Q: What does rev-vdW-DF2 give for atomic Zn adsorbed on Rh(111) (remark: this method missed its lab check)?
A: The E$_{ads}$ (negative if bound) is -1.69 eV and the formation energy against Zn(s) is -0.59 eV.

Q: What does r2SCAN+rVV10 give for Mn(MeCp)(CO)3 adsorbed on hydroxylated α-Al2O3(0001), with 15.3 bridging OH per nm² (not dissociated, surface concentration 0.73E14 cm-2) (remark: not checked against measurements)?
A: The adsorption energy E$_{ads}$ (negative = exothermic) is -0.85 eV.